DFT results

formula, symmetry, case, theory, result
HfZnO₃, No. 161, -, vdW-DF-C09, electron effective mass 0.39 m₀
Zn₂CdMgSe₂S₂, No. 5, -1.5% biaxial strain in the (001) plane, PBEsol, strain-induced change in total energy 2.645 meV per atom; mean in-plane stress σ∥ (positive = tensile) -1.239 GPa